GdCo2In in Pmma
functional: DFT (r2SCAN)
heat of formation: -0.3 eV per atom

MnFe₄ in Fmmm
functional: DFT (r2SCAN)
heat of formation: 0.1 eV per atom

Ba₃InGe in C2/m
functional: DFT (r2SCAN)
heat of formation: -0.5 eV per atom

Sc₂MgZn in P4/mmm
functional: DFT (r2SCAN)
heat of formation: -0.2 eV per atom

MnSiPO in Pmc2₁
functional: DFT (r2SCAN)
heat of formation: -1.1 eV per atom

Be2Am2GeO7 in P-421m
functional: DFT (r2SCAN)
heat of formation: -2.8 eV per atom

ScHf₅Fe₆ in Immm
functional: DFT (r2SCAN)
heat of formation: -0.1 eV per atom

C₉H₁₀N₄O₃ in P-1
functional: r²SCAN+rVV10
heat of formation: -0.2 eV per atom

YScMg₄ in C2/m
functional: DFT (r2SCAN)
heat of formation: 0.0 eV per atom

MnAsSe in P21/c
functional: DFT (r2SCAN)
heat of formation: -0.5 eV per atom

C₂₀H₁₂N₆O₂ in P2₁/c
functional: r²SCAN+rVV10
heat of formation: 0.0 eV per atom

Y₅PtAg₄ in P4/mmm
functional: DFT (r2SCAN)
heat of formation: -0.5 eV per atom

Sr2PdAu3Bi4 in P-4m2
functional: r²SCAN+rVV10
heat of formation: -0.5 eV per atom

Ba₂La₂MgTi₃O₁₂ in P-3
functional: DFT (r2SCAN)
heat of formation: -3.5 eV per atom

Rb₃Mn₂PdCl₉ in P-3m1
functional: r²SCAN+U+rVV10
heat of formation: -1.7 eV per atom

CsFe₂SnCl₈ in C2/m
functional: r²SCAN+U+rVV10
heat of formation: -1.3 eV per atom